{"formula": "ZrHfGe2O8", "sg": "I-4m2, tetragonal", "case": "Sb_Ge defect (site 1 of 2), 1/6 substitution", "xc": "r2SCAN meta-GGA", "total magnetic moment per cell [μ_B]": 1, "highest spin magnetic moment among all atomic sites [μ_B]": 0.195}
{"formula": "ordered Ge0.5Si2.5N4", "sg": "R-3m, rhombohedral", "case": "C_N defect (next to 4 Si), 12.5% C-doped", "xc": "DFT (PBE)", "remark": "doubtful: the moment doesn't fit the electron count, so bands are partly filled on this k-mesh", "total magnetic moment per cell [μ_B]": 0.649, "highest spin magnetic moment among all atomic sites [μ_B]": 0.131}
{"formula": "Sn2GeSi3N8", "sg": "Pm, monoclinic", "case": "Al_Si defect (site 3 of 3), 1/6 substitution", "xc": "DFT (PBE)", "remark": "doubtful: the moment doesn't fit the electron count, so bands are partly filled on this k-mesh", "total magnetic moment per cell [μ_B]": 0.755, "highest spin magnetic moment among all atomic sites [μ_B]": 0.134}
{"formula": "SiO2", "sg": "C2, monoclinic", "case": "neutral Cu_i defect, 36-atom simulation cell", "xc": "r2SCAN meta-GGA", "total magnetic moment per cell [μ_B]": 1, "highest spin magnetic moment among all atomic sites [μ_B]": 0.260}